DFT results

Calculations on interstitial H near the interface of amorphous Al2O3 on amorphous InGa3Zn2O8 (4.0 Å into the amorphous InGa3Zn2O8 from interface 1, bonded to 1 O at charge +1, bonded to 1 Ga + 1 Zn at charge -1, Fermi level at the VBM of amorphous InGa3Zn2O8, against H2 molecules) with r2SCAN meta-GGA (remark: one site in one model; includes a wider rearrangement of the stack; not checked against measurements) yield a ΔHf (q = -1) of 2.69 eV.
Calculations on an O atom (bonded to 2 In and 1 Zn; 2.69 Å from the defect) at interstitial H (charge -1; as H on metal; nearest metals In at 1.8 Å, In at 2.1 Å, Zn at 2.2 Å, Zn at 2.8 Å and Ga at 3.0 Å) in amorphous mixed oxide of indium, gallium and zinc in the atomic proportions 4:1:1 with HSE06 on r²SCAN geometries (remark: such values missed their lab check; a learned potential made the glass; the structure isn't a minimum in HSE06; usually not the lowest form at this charge) yield a ¹⁷O C_Q of 4.95 MHz.
Calculations on a Zn atom (bonded to 5 O at 1.98 to 2.25 Å) in amorphous mixed oxide of indium, gallium and zinc in the atomic proportions 5:1:6 (no defects, quench #1) with r2SCAN meta-GGA (remark: such values missed their lab check; a learned potential made the glass; the sign means little, as η is near 1) yield an electric quadrupole interaction constant C_Q(⁶⁷Zn) of 13.0 MHz and a quadrupolar asymmetry of 0.93.
Calculations on HF adsorbed on the hydroxylated monoclinic ZrO2 (001) surface (7.5 bridging OH/nm²) (0.93 intact molecules per nm²) with r²SCAN+rVV10 (remark: not checked against measurements; at best metastable, as a reacted form is lower in r2SCAN+rVV10) yield a ΔE_ads (negative means binding) of -0.60 eV.
Calculations on an O vacancy with added 2 F near the interface of Al2O3 on GaN(0001) (Ga-face (0001) GaN/a-Al2O3 interface 1, 0.8 Å into the Al2O3) with HSE06 hybrid DFT (remark: one site in one model; a lower structure may be missing; not checked against measurements) yield a binding energy (positive if bound) relative to 2 free F atoms (Fermi level at the VBM of GaN) of 6.24 eV and a binding energy (positive if bound) relative to 2 free F atoms (Fermi level at mid-gap of GaN) of 9.45 eV.
Calculations on ion-pair production in the gas phase (e + Pd(CO)2 → CO⁺ + Pd(CO)⁻ + e) with B2GP-PLYP-D3(BJ)//ωB97X-D3(BJ) (remark: not checked against measurements) yield a 0 K thermochemical threshold energy of 15.01 eV.
With rev-vdW-DF2, we obtain for the reaction Ti(CH3)Cl3* + H* → TiCl3* + CH4* on N/Ti-terminated TiN(100) a r(Ti···C) of the scissile bond in the transition structure of 2.25 Å, a dTS(C-H), forming bond of 1.47 Å, a ν_imag of the transition state (magnitude, slab frozen) of 935 1/cm, a net adsorbate charge at the transition state from Bader analysis of -0.77 e and a ZPE correction to Ea,fwd of 0.02 eV.
With rev-vdW-DF2, we obtain for the reaction CH3CH* → CH3C* + H* on Rh(111) (remark: this method missed its lab check) an activation energy from the adsorbed reactant of 0.02 eV.
With transition-state theory on r²SCAN+rVV10, we obtain for RuO4 adsorbed on Si(100)-(2×1):H with one H per dimer atom (1.18 nm² periodic slab, gas held at 10 Pa) (remark: not checked against measurements; a lower, reacted state exists; an electron probably moves on adsorption) a log10(θ) at adsorption-desorption equilibrium for the intact molecule, 250 °C, reactions ignored of -8.5.
With RPBE-D3//r²SCAN+rVV10, we obtain for XeF2 adsorbed on AlN(0001) with NH2 on 3/4 of the top Al atoms and NH3 on the remaining 1/4 (1.00 intact molecules per nm²) (remark: not checked against measurements; the slab has an unscreened polarization field; at best metastable, as a reacted form is lower in r2SCAN+rVV10) a ΔE_ads (negative means binding) of -0.29 eV.
With r²SCAN+rVV10, we obtain for the reaction [C6H5N]H* + HfCp2Me2 → [C6H5N]Hf(C5H5)2Me* + CH4 (HfCp2Me2 = bis(cyclopentadienyl)dimethylhafnium) at a full inhibitor layer of aniline (bound by aniline + OH* → C6H6N* + H2O; 4.2 per nm²), less one molecule per cell, on amorphous HfO2 film surface with an areal OH density of 6.7/nm² (supercell area of 1.19 nm²) (remark: one patch of a glass that a learned potential made) a Bader charge of the reacting N atom at the transition state of -1.43 e, a Bader charge of the reacting H atom at the transition state of 0.31 e, a Bader charge of the reacting Hf atom at the transition state of 2.19 e and a Bader charge of the reacting C atom at the transition state of -0.39 e.
Calculations on the gas-phase reaction MoOBr4 → MoOBr3 + Br with optB88-vdW//PBE0-D3(BJ) (remark: not checked against measurements) yield a reaction enthalpy at 298 K of 175.4 kJ mol⁻¹.
Calculations on gaseous NbF5(NHMe2) with PBE0-D3(BJ) yield a shortest center-to-ligand Nb-F distance of 1.846 Å, a maximum Nb-F distance between the central atom and its ligands of 1.869 Å, a Nb-N internuclear separation (center-ligand) of 2.340 Å, an IAO atomic charge at the Nb centre of 2.15 e and a q_Bader(Nb), central atom of 3.12 e.
With r²SCAN+rVV10, we obtain for t-ZrO2 (space group P42/nmc) co-doped with 3.12% Gd and 3.12% Ga on cation sites plus 1.56% compensating V_O per O site (fully relaxed Zr30GdGaO63 supercell, one special quasi-random structure) a mass density of 6.130 g/cc and an effective frequency of the polar phonons of 226 1/cm.
With rev-vdW-DF2, we obtain for TiCp2 adsorbed on Al-terminated Al3Ti(110) (remark: a bond is so stretched that an adsorbate may be little more than its pieces; some starts fell apart, so it may be short-lived) a net QTAIM charge on the adsorbate of -0.22 e, an adsorbate-induced work function change, one adsorbate per 1.87 nm² of -0.38 eV and a maximum harmonic vibrational wavenumber of the adsorbate of 3152 1/cm.
Calculations on Al3Os2 [No. 139] (no grain boundaries, completely diffuse surface scattering, orientation average) with r²SCAN + a Boltzmann size-effect model (remark: not checked against measurements; its bulk resistivity comes from a calculation that missed its lab check) yield a film resistivity ρ at t = 5 nm, T = 295 K of 43.3 micro-ohm cm, a film resistivity ρ at t = 10 nm, T = 295 K of 32.2 micro-ohm cm, a film resistivity ρ at t = 20 nm, T = 295 K of 26.2 micro-ohm cm and a film resistivity ρ at t = 50 nm, T = 295 K of 22.6 micro-ohm cm.
Calculations on H⁻ production by DEA to gas-phase SiH2(NH2) with SiH(NH2) as the neutral fragment with B2GP-PLYP-D3(BJ)//ωB97X-D3(BJ) (remark: not checked against measurements) yield a 0 K thermochemical threshold energy of 1.67 eV.
Calculations on the gas-phase DI channel e⁻ + RuH2Cl2 → 2e⁻ + RuHCl2⁺ + H with PBE0-D3(BJ)//ωB97X-D3(BJ) (remark: not checked against measurements) yield a 0 K thermochemical threshold energy of 11.99 eV.
With ωB97M-V//PBE0-D3(BJ), we obtain for gaseous Fe(iPr-amd)3 (iPr-amd: N,N'-diisopropylacetamidinato) (remark: a ground state's spin is unsure) an energy of the doublet relative to the sextet of 16.3 kJ/mol and an energy of the quartet relative to the sextet of 46.5 kJ/mol.
Calculations on polar orthorhombic (Pca21) HfO2 with B on 12.5% of the cation sites and compensating vacancies on 3.12% of the O sites (stress-free, one quasi-random Hf28B4O62 cell) with DFT-LDA (remark: not checked against measurements) yield a mean optical dielectric constant of 4.79.
Calculations on the gas-phase dissociative electron attachment e⁻ + ZrCl3(OtBu) → ZrCl3 + OtBu⁻ with r²SCAN-D4//ωB97X-D3(BJ) (remark: not checked against measurements) yield a 0 K thermochemical threshold energy of 3.30 eV.
With r²SCAN-D4/SMD//B3LYP-D4 with no outer waters, we obtain for the aqueous conversion of [PbF2(H2O)] (distorted trigonal pyramidal, singlet) to [PbF2(H2O)2] (seesaw, singlet) (balanced by liquid water) (remark: not checked against measurements) a ΔG°(25 °C) of 6.0 kJ mol⁻¹.
With binary-encounter-Bethe (BEB) theory on Hartree-Fock orbitals with an ωB97M-V threshold, we obtain for gaseous MoH2F3 (name: trifluorodihydridomolybdenum) (remark: not checked against measurements; Hartree-Fock's electronic state may differ from DFT's) an ionization rate constant Kiz for Maxwellian electrons at Te = 2 eV of 7.3e-17 m³/s, an ionization rate constant Kiz for Maxwellian electrons at Te = 3 eV of 6.6e-16 m³/s, an ionization rate constant Kiz for Maxwellian electrons at Te = 5 eV of 5.3e-15 m³/s and an ionization rate constant Kiz for Maxwellian electrons at Te = 10 eV of 3.6e-14 m³/s.
With HISS, we obtain for the Al-for-Si substitution at an undercoordinated Si site (three Si–N back bonds, one dangling bond) near the interface in SiO2-capped Si3N4 (distance from interface 1 into the amorphous Si3N4: 2.0 Å) (remark: one site in one model; a metastable level in HSE06; the glass itself may hold the carrier; includes a wider rearrangement of the stack; the same calculation in HSE06 missed its lab check) a +1/0 CTL referenced to the VBM of amorphous Si3N4 of 0.68 eV.